Calculated properties

crystal, symmetry, system, functional, remark, result
Janus 2H WSSe monolayer (no substrate) with substitutional C_S, -, -, r2SCAN+rVV10+SOC, such values missed their lab check, ε(0/-1) − Ev 1.00 eV; Ec − ε(0/-1) 0.58 eV; vacuum-referenced (0/-1) charge transition level -4.42 eV; ε(-1/-2) − Ev 2.14 eV; Ec − ε(-1/-2) -0.56 eV; vacuum-referenced (-1/-2) charge transition level -3.28 eV
Al3Ni, #62, 0.2 at.% Al-rich, RPBE + transition-state theory with r2SCAN vibrations, the same calculation in r2SCAN missed its lab check on diffusion in compounds; leaves out a mechanism that could be faster; a lower path may exist, "local Arrhenius slope −kB ∂ln D/∂(1/T) at 300 °C for net-transport, non-tracer D of whole formula units along b 2.05 eV; log10 of the mass-transport (not tracer) diffusion coefficient of whole formula units in cm²/s at 100 °C along the b axis -29.7; log10 of the mass-transport (not tracer) diffusion coefficient of whole formula units in cm²/s at 300 °C along the b axis -20.1; log10 of the mass-transport (not tracer) diffusion coefficient of whole formula units in cm²/s at 400 °C along the b axis -17.3"
Pb, #225, "crystal surface cut parallel to the (9 -1 1) plane, off-cut from (100), not reconstructed", r2SCAN+rVV10 on rescaled PBEsol geometries, not checked against measurements, work function φ 3.9 eV
reaction CF3C(O)2CHC(CF3)O* → hfac* + O* on Ir(211), -, hfac: hexafluoroacetylacetonate, harmonic transition-state theory on optB88-vdW//rev-vdW-DF2, the same calculation in rev-vdW-DF2 missed its lab check on barriers, log10 of the forward rate constant in s⁻¹ at 200 °C 3.9; log10 of the forward rate constant in s⁻¹ at 300 °C 5.6; log10 of the forward rate constant in s⁻¹ at 400 °C 6.7; log10 of the reverse reaction rate per site in s⁻¹ at unit coverages and 300 °C -4.6